DFT results

* Ca8Mg8(AsO4)7(SeO4)F8 (C2), (110) surface: DFT-r2SCAN surface formation energy 1.04 J m⁻²
* Mg$_{6}$Sn$_{2}$Ge (P$\bar{3}$m1): DFT-r2SCAN compression modulus 49 GPa
* LiGaS$_{2}$ (120) (Pna2$_{1}$): r2SCAN+rVV10 surface formation energy 0.67 J m⁻²
* Hf$_{3}$AlB$_{8}$ (P6/mmm): DFT (LDA) theoretical VBM–CBM gap 0.00 eV
* Fe2Co3Ga (P-3m1): DFT-r2SCAN ΔH$_{f}$ -0.25 eV/atom
* K$_{2}$Ga$_{3}$ (I4/mmm): r2SCAN+rVV10 average volume per atom 26.8 Å3/atom
* NaIrGe (P4/nmm): DFT-r2SCAN average volume per atom 19.5 Å3/atom
* SiSe$_{2}$ (001) (P4$_{2}$/nmc): r2SCAN+rVV10 semilocal electron affinity χ = E$_{vac}$ − E$_{C}$ 3.80 eV, E$_{vac}$ − E$_{VBM}$ (semilocal DFT) 5.06 eV
* Sc$_{6}$Zr$_{2}$N (C2/c): DFT-r2SCAN mass density 3.97 g/cm^3, formation energy with respect to competing phases 57 meV per atom, atomization energy per atom 4.92 eV/atom, N(E$_{F}$) 0.73 per eV per atom
* LaPt$_{3}$Se$_{4}$ (211) (Pm$\bar{3}$n): DFT-r2SCAN non-dissociative CH$_{4}$ adsorption energy with the r2SCAN functional -0.29 eV
* Ca$_{2}$Ni$_{3}$Si$_{5}$ (021) (Ibam), no spin: DFT-r2SCAN surface formation energy 1.32 J m⁻²
* ScPt$_{2}$Cu (P4/mmm): DFT-r2SCAN average volume per atom 15.1 Å3/atom
* Ni$_{2}$Ga$_{2}$Si (P$\bar{3}$m1): DFT-r2SCAN net magnetization 0.00 μB per atom
* wurtzite CdTe (P63mc), (21-30) surface: r2SCAN+rVV10 surface formation energy 0.34 J m⁻²
* TaP$_{2}$ (C2/m): DFT-r2SCAN average volume per atom 15.9 Å3/atom
* Cu$_{2}$CdGeTeSe$_{3}$ (Cm): DFT-HSE06 net magnetization 0.00 μB per atom